First-principles data

crystal & symmetry & method & result \\
\hline
Ra3MgTa2O9 & P-3m1, trigonal & DFT-r2SCAN & conduction-band effective mass parallel to the ab plane 0.90 m_0; electron effective mass me* along the c direction 1.5 m_0 \\
HoBr3 & C2/m, monoclinic & r²SCAN+rVV10 & electron effective mass along b 0.73 m_0; effective electron mass at 9° to the [101] direction 0.92 m_0; effective electron mass at 11° to the [10−1] direction 1.8 m_0 \\